Simulation summary

With HISS, we obtain for a 2D sheet of stannous oxide (Pca2₁, orthorhombic) (2 layers) an ionization potential (IP) of 5.9 eV. Experiment gives SnO (P4/nmm) an ionisation energy of 4.65 eV (film, p-type, measured in air, photoelectron spectroscopy in air). Calculations on a (110)-oriented Cs₂NaTiF₆ surface (Fm3̄m, cubic) (12.3 Å film) with r2SCAN yield an ionization potential (IP) of 2.7 eV. Calculations on a (112̄0)-oriented SrNiH₆ surface (R3̄m, rhombohedral) (7.0 Å film) with r²SCAN+rVV10 yield an ionization potential (IP) of 5.7 eV. Calculations on a (112̄0)-oriented MgPbSnSe₃ surface (P3m1, trigonal) (4.1 Å film) with WC yield an ionization potential (IP) of 5.1 eV. Calculations on a 2D sheet of LaAuSTe (R3̄m, rhombohedral) (1 layer) with vdW-DF yield an ionization potential (IP) of 5.0 eV. With HSE06, we obtain for a (010)-oriented Sc₂AlNbO₇ surface (Cm, monoclinic) (4.4 Å film) an ionization potential (IP) of 6.6 eV. With HSE06, we obtain for a neutral vacant S site in a sheet of WSTe (36-atom cell) an ionization potential (IP) of 5.3 eV. Calculations on the (100) surface of MgHg2Zn2Se5 (I-4m2) (4.2 Å film) with HISS yield an ionization potential (IP) of 6.4 eV. Calculations on the (100) surface of KCeSe4 (P4/nbm) (9.4 Å film) with r2SCAN yield an ionization potential (IP) of 3.9 eV. With r²SCAN+rVV10, we obtain for a (100)-oriented ordered PdSe₀.₅S₁.₅ surface (P2₁, monoclinic) (11.5 Å film) an ionization potential (IP) of 5.0 eV. With sX-LDA, we obtain for a 2D sheet of CaBi₂O₄ (R3̄m, rhombohedral) (2 layers) an ionization potential (IP) of 5.0 eV. Calculations on a (112̄0)-oriented KBiTe₂ surface (R3̄m, rhombohedral) (9.0 Å film) with r²SCAN+D4 yield an ionization potential (IP) of 4.7 eV. With mTASK, we obtain for the (110) surface of Ga2PSb (I-42d) (16.3 Å film) an ionization potential (IP) of 5.0 eV. Calculations on the (001) surface of SrCuInS3 (P21/m) (8.1 Å film) with TASK yield an ionization potential (IP) of 4.7 eV. Calculations on the (11-20) surface of Cd4ZnS5 (R3m) (6.1 Å film) with HSE06 yield an ionization potential (IP) of 6.5 eV. With HSE06, we obtain for a sheet of ScI3 an ionization potential (IP) of 7.0 eV.